Calculated properties

| Formula | Space group | Case | Functional | Remark | Result | lab value |
|---|---|---|---|---|---|---|
| MnFe2Ni | I4/mmm | +1% biaxial strain in the (001) plane | PET-OMat-S (machine-learned potential) | - | wavenumber of the lowest-lying optical phonon at the Brillouin zone centre (negative if imaginary) 192.9 cm-1 | - |
| tetragonal Ti₂ZnGa | P4/mmm, tetragonal | - | SevenNet-0 (machine-learned potential) | - | elastic constant C44 53.99 GPa; ν_H 0.380; aggregate compressional wave velocity V_P 5.247 km s⁻¹; polycrystalline transverse sound velocity 2.307 km s⁻¹; Debye temperature derived from elastic moduli 311.3 K | - |
| Ta3Al5 | Pmmm | - | MACE-MPA-0 (machine-learned potential) | - | formation energy per atom -0.23 eV/atom | - |
| L21 TaFe₂Al | - | +2.4% biaxial strain in the (110) plane, other dimensions held | hybrid DFT (HSE06) | - | theoretical E_gap 1.61 eV | - |
| rhombohedral CsLi₂SbBr₆ | R3̄, rhombohedral | - | DFT-PBEsol | - | electron effective mass m* 0.71 mₑ | - |
| monoclinic Sr₂Cu₂HfSe₅ | C2/m, monoclinic | - | DFT-PBEsol | - | G_VRH 27.33 GPa; modulus of elasticity (Hill average) 70.04 GPa; ν_H 0.281; aggregate compressional wave velocity V_P 3.720 km s⁻¹; polycrystalline transverse sound velocity 2.051 km s⁻¹; Debye temperature derived from elastic moduli 241.5 K | - |
| orthorhombic V₂Mn₃Al | Cmmm, orthorhombic | +1.6% uniaxial strain along [100] | DFT-PBEsol | doubtful; without LO-TO splitting | highest phonon wavenumber at q = 0 (without LO–TO splitting) 414 cm-1 | - |
| orthorhombic IrAl₇ | Cmmm, orthorhombic | - | PET-MAD-S 1.6 (machine-learned potential) | - | wavenumber of the lowest-lying optical phonon at the Brillouin zone centre (negative if imaginary) 91.34 cm-1 | - |
| CdGeAs2 | P-4m2 | - | LAK | - | formation energy per atom -0.10 eV/atom | CdGeAs2 (I-42d): formation enthalpy -64.8 kJ/mol |
| orthorhombic CdBe₃Te₄ | Pmm2, orthorhombic | - | DFT (r2SCAN) | - | theoretical E_gap 2.12 eV | - |
| MgScIrSi | F-43m | - | DFT-PBEsol | - | formation energy per atom -0.61 eV/atom | - |
| tetragonal BeZnSe₂ | I4̄2d, tetragonal | - | PBEsol+D3 | - | theoretical E_gap 2.53 eV | - |
| hexagonal NbIrCo | P6₃/mmc, hexagonal | at 4 GPa | DFT-PBEsol | - | average volume per atom 13.4 A^3/atom | - |
| CsRbH2 | R3m | - | SCAN | - | average volume per atom 28.8 A^3/atom | - |
| rhombohedral VFeF₆ | R3̄, rhombohedral | -2% biaxial strain in the (0001) plane | optB88-vdW | - | magnetic moment 0.38 Bohr magnetons per atom | - |
| cubic TiCu₂Si | F4̄3m, cubic | - | DFT-PBEsol | - | electrical resistivity at 300 K 49.6 uOhm cm | - |
| tetragonal Pt₂AuZn₃ | P4/mmm, tetragonal | at 4.5 GPa | MACE-MPA-0 (machine-learned potential) | without LO-TO splitting | highest phonon wavenumber at q = 0 (without LO–TO splitting) 194 cm-1 | - |
| tetragonal ordered Ba₀.₇₅Sr₀.₂₅NiSi | I4mm, tetragonal | - | DFT-PBEsol | - | average volume per atom 24.8 A^3/atom | - |
| monoclinic ordered In₀.₅Ga₀.₂₅Al₀.₂₅P₀.₇₅Sb₀.₂₅ | Cm, monoclinic | -1% biaxial strain in the (001) plane | PET-OMAD-S (machine-learned potential) | without LO-TO splitting | highest phonon wavenumber at q = 0 (without LO–TO splitting) 388 cm-1 | - |
| rhombohedral ordered Cs₀.₅Li₀.₅H | R3m, rhombohedral | - | DFT (r2SCAN) | doubtful | hole effective mass (harmonic mean over directions) 0.959 mₑ | - |
| trigonal YAlWO₆ | P312, trigonal | - | AK13 | - | direction-averaged optical dielectric constant 4.002; orientationally averaged refractive index in the long-wavelength limit 2.001; refractive index difference n_e − n_o -0.092 | - |
| BaVBiO6 | P312 | - | r²SCAN+D3(BJ) | - | average volume per atom 15.5 A^3/atom | - |
| MgV2F6 | C2/m | - | DFT (LDA) | not the ground state | magnetic moment 0.67 Bohr magnetons per atom | - |
| rhombohedral Hf₅Ga₂C₃ | R3̄m, rhombohedral | at 8 GPa | DFT (r2SCAN) | - | wavenumber of the lowest-lying optical phonon at the Brillouin zone centre (negative if imaginary) 52.97 cm-1 | - |